Simulation summary

With PBEsol, we obtain for Hf substituting for Zr in Zr2AuB2 (Cmmm) (1 in 12) a substitution energy of 0.1 eV.

Calculations on ordered AuN2Te0.5Se0.5 (No. 1) with rev-vdW-DF2 yield a volume of 25 A^3/atom.

Calculations on AuCuMg3Y2 (No. 38) with HSE06 yield a calculated electronic band gap of 0.0 eV.

Calculations on the IrNi3(110) surface (No. 123) (9.2 Å thin film) with LDA yield a work function of 5.0 eV.

Calculations on a neutral missing oxygen atom (site 2 of 5) in GeLu2O7Si (No. 8) (pure-element reservoirs, 33-atom supercell) with PBEsol yield a ΔE_f of 5.9 eV.

With rVV10, we obtain for a selenium atom occupying a silver lattice site in AgCNO (No. 11) (substituted fraction x = 1/8) a substitution energy of 1.5 eV.

With PBEsol, we obtain for the AuCa2N(110) surface (No. 63) (6.8 Å thin film) a conduction band minimum below the vacuum level of 2.5 eV.

With AM05, we obtain for a neutral Si vacancy in ZrPd2Si2 (I4/mmm) (25-atom cell, from the pure elements) (remark: doubtful: it includes the strain energy of another functional's geometry) a ΔE_f of 2.5 eV.

With HSE06, we obtain for a lithium atom occupying a magnesium lattice site in Ca3MgO4 (No. 47) (substituted fraction x = 1/4) (remark: doubtful: it includes the strain energy of another functional's geometry) a substitution energy of 4.0 eV.

With HSE06, we obtain for ordered In0.25Ga0.75As (No. 38) a volume of 26 A^3/atom.

Calculations on Ag5Pd4 (No. 12) with SG4 yield a D(E) averaged from about 0.4 eV below to about 0.4 eV above E_F of 0.528 states/eV per atom.

With HISS, we obtain for the (010) surface of Ga5Ge (Cmmm) (6.0 Å film) a work function of 4.7 eV.

Calculations on the AlN6Sc4Y(100) surface (No. 12) (9.5 Å thin film) with PBEsol yield a conduction band minimum below the vacuum level of 2.9 eV.

With rVV10, we obtain for a neutral missing hafnium atom (site 2 of 2) in Hf2NbS10Zr2 (No. 156) (45 atoms/cell) (remark: doubtful: the cells may differ in a second way, such as a distortion that only some of them made, so their differences needn't come from the stated change) a D(E) averaged from about 0.4 eV below to about 0.4 eV above E_F of 0.175 states/eV per atom.

Calculations on a silicon atom occupying a boron lattice site in AlBN2 (No. 156) (substituted fraction x = 1/9) with rSCAN (remark: doubtful: it includes the strain energy of another functional's geometry) yield a substitution energy of 1.2 eV.

With HSE06, we obtain for InS2Sc4 (No. 11) a D(E) averaged from about 0.4 eV below to about 0.4 eV above E_F of 0.478 states/eV per atom.

Calculations on the (100) surface of Sc5Co2In4 (Pbam) (7.5 Å film) with r2SCAN+rVV10 yield a D(E) averaged from about 0.2 eV below to about 0.2 eV above E_F of 0.685 states/eV per atom.

Calculations on a cobalt atom occupying a gallium lattice site in zinc-blende gallium phosphide (substituted fraction x = 1/27) with r2SCAN yield a total magnetic moment per cell of 2 Bohr magnetons and a maximum local spin moment of 1.857 Bohr magnetons.

With r2SCAN, we obtain for the RhSi2Ti2(100) surface (No. 127) (6.1 Å thin film) a γ_surf of 2.4 J m-2.

With HSE12s, we obtain for the Cu2SnZr(10-10) surface (No. 194) (11.1 Å thin film) a D(E) averaged from about 0.2 eV below to about 0.2 eV above E_F of 0.305 states/eV per atom.

With r2SCAN+rVV10+SOC, we obtain for a cobalt atom occupying a platinum lattice site (4-fold site) in Ge4Pt3Sr2Zn (No. 115) (6.67% Co doping) a D(E) averaged from about 0.4 eV below to about 0.4 eV above E_F of 0.414 states/eV per atom.

With r2SCAN, we obtain for an arsenic atom occupying a germanium lattice site in Fe13Ge3 (No. 221) (substituted fraction x = 1/6) a lattice constant a of 5.770 Å, a mean distance between the dopant and its 8 nearest neighbours of 2.510 Å and a change in cell volume per atom of 0.061 %.

In the lab, Bi2STe2 (tetradymite, R-3m) shows a density of 7.3 g/cm³ (natural mineral). Calculations on Bi2STe2 (No. 12) with r2SCAN+D3(BJ) yield a lattice constant a of 7.371 Å, a lattice parameter b of 4.254 Å, a lattice constant c of 10.44 Å, a calculated density of 7.363 g cm⁻³, a ⟨d_NN⟩ of 3.014 Å and an average bond length from S to its 6 closest atoms of 3.005 Å.

Calculations on the Ca4LaSe5(100) surface (No. 139) (8.3 Å thin film) with r2SCAN yield a ⟨d_NN⟩ of 2.885 Å, a separation of the film's two opposite outermost atomic planes of 6.480 Å and a shortest interatomic contact of 2.824 Å.

Calculations on an indium atom occupying an aluminum lattice site (3-fold site) in Al3Ir (No. 194) (1.85% In doping) with r2SCAN yield a lattice constant a of 4.286 Å, a lattice constant c of 7.740 Å and a change in cell volume per atom of 0.665 %.

With r2SCAN, we obtain for an antimony atom occupying a nitrogen lattice site (site 3 of 4) in Ga3N2P (No. 8) (substituted fraction x = 1/12) a calculated max. energy gap near E_F of 0.261 eV and a calculated energy gap between occupied and unoccupied states of 0.261 eV.

Calculations on La3RhSn2Zn3 (No. 189) with PET-MAD-S 1.6 (machine-learned potential) yield a heat of formation of -0.7 eV atom⁻¹.

Calculations on AlHfNbO6 (P42nm) with LDA (remark: doubtful: it includes the strain energy of another functional's geometry) yield a heat of formation of -3.4 eV atom⁻¹.

Calculations on Hf3NiPdSi3 (No. 38) with r2SCAN+SOC yield a D(E) averaged from about 0.4 eV below to about 0.4 eV above E_F of 0.395 states/eV per atom.

With r2SCAN, we obtain for Ca3W2N6 (I4/mmm) a volume of 13 A^3/atom.

With LDA, we obtain for a 2D form of AgBSe2 (No. 2) (2-layer) an IP of 5.7 eV.

Calculations on a neutral missing tantalum atom in PtRu2Ta (No. 123) (32 atoms/cell) with r2SCAN yield a D(E) averaged from about 0.4 eV below to about 0.4 eV above E_F of 0.863 states/eV per atom.